According to r2SCAN meta-GGA, an O atom (bonded to 1 In, 2 Ga and 1 Zn; 3.08 Å from the defect) at interstitial H (charge -1; as H on metal; nearest metals Ga at 1.6 Å, Zn at 3.0 Å, In at 3.0 Å, Zn at 3.1 Å and Ga at 3.2 Å) in amorphous InGaZnO4 quenched at 270 K/ps (remark: not checked against measurements; a learned potential made the glass; usually not the lowest form at this charge; includes a lasting rearrangement of the glass; without the cell's charged background, about 0.2 eV higher per unit of positive charge; with the core hole its sign may differ) has an O 1s XPS binding energy shift (initial-state approximation) referenced to the mean of all O sites in the defect-free film of 0.23 eV and an O 1s binding energy shift in the initial-state approximation, relative to the same atom without the defect of 0.02 eV.